DFT results

| Crystal | Case | Theory | Remark | Result |
|---|---|---|---|---|
| a-InGaZnO (In:Ga:Zn = 1:4:1) | O atom (bonded to 2 Ga and 2 Zn at 1.93 to 2.10 Å), quenched, defect-free, sample ID 2 | r2SCAN | such values missed their lab check; a learned potential made the glass | oxygen-17 quadrupolar coupling C_Q -2.64 MHz; ηQ 0.41 |
| InGaZnO4 (amorphous, quench rate = 3 K/ps) | O atom (bonded to 1 In and 2 Ga at 1.87 to 2.10 Å), quenched, defect-free, sample ID 1 | LAK on r2SCAN geometries | such values missed their lab check; a learned potential made the glass | oxygen-17 quadrupolar coupling C_Q 5.64 MHz |